Calculations on In7Te10 [R32, no. 155] with HSE yield a ΔE_f of -0.4 eV/atom.
With r2SCAN+rVV10, we obtain for a neutral In vacancy (site 2 of 2) in Ti12PtIn3 [P4/mmm, no. 123] (32-atom cell, from the pure elements) a defect formation energy of 4.0 eV.